Compound & System & Theory & Remark & Result \\
\hline
amorphous InGaZnO4 & In atom (bonded to 5 O; 3.51 Å from the defect) at interstitial H (charge -1; as H on metal; nearest metals Ga at 1.6 Å, Ga at 2.1 Å, Zn at 3.3 Å, In at 3.3 Å and Ga at 3.3 Å) & r²SCAN & not checked against measurements; a learned potential made the glass; usually not the lowest form at this charge; without the cell's charged background, about 0.2 eV higher per unit of positive charge; with the core hole its sign may differ & initial-state In 1s binding-energy shift (relative to its element's mean in the defect-free film) 0.12 eV; initial-state In 1s binding-energy shift (relative to the same atom without the defect) 0.06 eV \\
a-InGaO (In:Ga = 2:1) & O atom (bonded to 2 In and 2 Ga; 2.71 Å from the defect) at an O vacancy (charge 0; the missing O was bonded to 1 In and 2 Ga; nearest metals Ga at 2.0 Å, In at 2.1 Å, Ga at 2.3 Å, In at 2.4 Å and In at 3.2 Å) & HSE06 on r²SCAN geometries & such values missed their lab check; a learned potential made the glass & quadrupole coupling C_Q of ¹⁷O 3.90 MHz \\